Formula, Space group, System, Method, Calculated band-gap energy [eV]
Nb2AuC, R3m, "(11-20) surface, 9.4 Å film", DFT (r2SCAN), 0.00